According to PBEsol, a neutral vacant O site in rhombohedral La3SeO3 (space group No. 148) (28-site supercell, all Δμ = 0 relative to the elemental phases) has a defect formation energy of 6.2 eV.
At the PBEsol level, Ba substituting for K in KTlTe5 (space group Cm) (1 in 4) shows a density of states within about 0.4 eV of the Fermi level of 0.223 states/eV per atom.
At the PBEsol level, Mg-site Cd in hexagonal MgZnAl (space group No. 189) (doped with 11.1% cadmium) shows a density of states within about 0.4 eV of the Fermi level of 0.339 states/eV per atom.
At the HISS level, cubic ordered Hf0.5Ti0.5Cr2 (space group No. 216) shows a density of states within about 0.4 eV of the Fermi level of 0.403 states/eV per atom.
According to PBEsol+DMFT, monoclinic PdPtCu2O4 (space group No. 10) has a largest lasting moment of a d shell in the paramagnet of 0.562 μB, a largest instantaneous moment of a d shell of 0.972 μB and a mass enhancement of the quasiparticles of 2.062.
At the HSE06 level, tetragonal Ba2Sr2P2O (space group No. 139) shows a calculated smallest direct gap of 1.280 eV and a hole mass (harmonic mean over directions) of 0.356 m_e.
According to r2SCAN, a (001) slab of orthorhombic Y3Pt (space group No. 62) (16.1 Å slab) has a work function of 3.4 eV.
According to PBEsol, the (110) surface of FrTlCl3 (space group Fm-3m) (7.8 Å film) has an ionization potential of 6.4 eV.